Calculations on Pb2SbNbO6 (Amm2, No. 38) with MACE-MPA-0 (machine-learned potential) yield a cell volume per atom of 16.6 Å3/atom.